1. CaAl2Si2-type As2BaMg2: an optimally tuned hybrid (PBE-based) tuned share of exact exchange at short range 30.4 %, spread of the Wannier function that it's tuned on 3.49 Å²
2. K2PtTe2 (Immm): an optimally tuned hybrid (PBE-based) tuned share of exact exchange at short range 33.8 %, spread of the Wannier function that it's tuned on 2.99 Å²
3. Ba2Sc2O5 (Ima2): an optimally tuned hybrid (PBE-based) tuned share of exact exchange at short range 24.0 %, spread of the Wannier function that it's tuned on 1.66 Å²
4. ordered CdTe0.25Se0.75 (P-43m): an optimally tuned hybrid (PBE-based) tuned share of exact exchange at short range 32.8 %, spread of the Wannier function that it's tuned on 3.01 Å²
5. Rb2MgSnTe4 (I-42m): an optimally tuned hybrid (PBE-based) tuned share of exact exchange at short range 35.5 %, spread of the Wannier function that it's tuned on 3.05 Å²
6. YSb3S6 (P21/m): an optimally tuned hybrid (PBE-based) tuned share of exact exchange at short range 21.2 %, spread of the Wannier function that it's tuned on 2.64 Å²
7. La2MgO6Sn (P2_1/c): an optimally tuned hybrid (PBE-based) tuned share of exact exchange at short range 24.7 %, spread of the Wannier function that it's tuned on 1.35 Å²
8. HfNaO6SbSr (F-43m): an optimally tuned hybrid (PBE-based) tuned share of exact exchange at short range 27.4 %, spread of the Wannier function that it's tuned on 0.95 Å²
9. CLYC (Cl6Cs2LiY): an optimally tuned hybrid (PBE-based) tuned share of exact exchange at short range 46.6 %, spread of the Wannier function that it's tuned on 1.74 Å²
10. AlSiTe (R-3m): an optimally tuned hybrid (PBE-based) tuned share of exact exchange at short range 20.8 %, spread of the Wannier function that it's tuned on 2.33 Å²
11. kesterite-type Cu2SiTe4Zn: an optimally tuned hybrid (PBE-based) tuned share of exact exchange at short range 31.1 %, spread of the Wannier function that it's tuned on 3.17 Å²
12. wurtzite-stannite Cu2GeS4Zn: an optimally tuned hybrid (PBE-based) tuned share of exact exchange at short range 25.1 %, spread of the Wannier function that it's tuned on 3.74 Å²